Computed values

r²SCAN+rVV10 run on HfO₂ (polar orthorhombic Pca2₁) doped with Nd on 12.5% of the cation sublattice and charge-balanced by vacancies on 3.12% of O sites, fully relaxed, single Hf₂₈Nd₄O₆₂ SQS (remark: the polar phase is strongly distorted) finished: volumetric mass density = 9.956 g/cm^3, effective polar-mode frequency = 275 cm-1
r²SCAN+rVV10 run on P21/c Hf₀.₅Zr₀.₅O₂ co-doped with 6.25% Al and 3.12% Ce on the cation sublattice, charge-compensated by vacancies on 1.56% of O sites, fully relaxed, single Zr₁₅Hf₁₄Al₂CeO₆₃ SQS finished: volumetric mass density = 7.635 g/cm^3, effective polar-mode frequency = 339 cm-1
rev-vdW-DF2 run on solid C17H45GeN3Si4 (SMILES CC(C)(C)C1=[N+]([Si](C)(C)C)[Ge-]([N]([Si](C)(C)C)[Si](C)(C)C)[N]1[Si](C)(C)C), molecular crystal, space group P21/c, 4 formula units per primitive cell finished: volumetric mass density = 1.199 g/cm^3, lattice repeat distance along the unique axis = 10.051 Å
DFT (PBEsol) run on RhAl (Pm-3m), randomly placed Rh atoms on Al sites, 11.8 per 100 lattice sites, or 24% of the Al sites (remark: a cell changed shape, which a film might not allow) finished: crystallographic density Dx = 9.17 g/cm^3, (V − V_perfect)/V_perfect at equal number of lattice sites (uncertainty ≥ 0.5 pp) = 2.0 %
r²SCAN+rVV10 run on tetragonal (P42/nmc) HfO₂:Mg with Mg at a cation-site fraction of 3.12% and compensating V_O at an O-site fraction of 1.56%, fully relaxed, single Hf₃₁MgO₆₃ SQS (remark: the tetragonal cell is distorted, and is tetragonal only on average) finished: volumetric mass density = 10.339 g/cm^3
r²SCAN+rVV10 run on monoclinic (P21/c) Hf0.75Zr0.25O2 with Ba on 3.12% of the cation sites and compensating vacancies on 1.56% of the O sites, stress-free, one quasi-random Hf23Zr8BaO63 cell finished: volumetric mass density = 8.949 g/cm^3, effective polar-mode frequency = 339 cm-1
rev-vdW-DF2 run on solid Ga(py)Br3, molecular solid, space group: P21/c, formula units per primitive cell: 4 finished: volumetric mass density = 2.616 g/cm^3, lattice repeat distance along the unique axis = 16.160 Å
r²SCAN+rVV10 run on tetragonal (P42/nmc) ZrO2 with Al on 12.5% of the cation sites, Si on 6.25% of the cation sites and compensating vacancies on 3.12% of the O sites, stress-free, one quasi-random Zr26Al4Si2O62 cell finished: volumetric mass density = 5.624 g/cm^3, effective polar-mode frequency = 260 cm-1
r²SCAN+rVV10 run on Y-doped wurtzite AlN with Y on 8.33% of cation sites, (0001) film, εxx = εyy = +2%, single SQS cell (Al₄₄Y₄N₄₈) finished: volumetric mass density = 3.430 g/cm^3, effective polar phonon frequency for E ⊥ c = 606 cm-1, c-axis effective polar phonon wavenumber = 543 cm-1
r²SCAN+rVV10 run on tetragonal (P42/nmc) ZrO₂:Er with Er at a cation-site fraction of 18.8% and compensating V_O at an O-site fraction of 4.69%, fully relaxed, single Zr₂₆Er₆O₆₁ SQS (remark: nearer to cubic than to tetragonal) finished: volumetric mass density = 6.659 g/cm^3, effective polar-mode frequency = 248 cm-1
r²SCAN+rVV10 run on ZrO₂ (polar orthorhombic Pca2₁) doped with Gd on 6.25% of the cation sublattice and charge-balanced by vacancies on 1.56% of O sites, (111) film, εxx = εyy = +1%, single SQS cell (Zr₃₀Gd₂O₆₃) finished: volumetric mass density = 6.050 g/cm^3, effective polar-mode frequency = 276 cm-1
rev-vdW-DF2 run on solid Mo(C4H7)(C5H5)(CO)2 (C4H7 has SMILES C=C([CH2-])C), molecular solid, P21/c, 4 f.u. per primitive cell, assumed isostructural with the chromium analogue finished: volumetric mass density = 1.729 g/cm^3, lattice repeat distance along the unique axis = 9.321 Å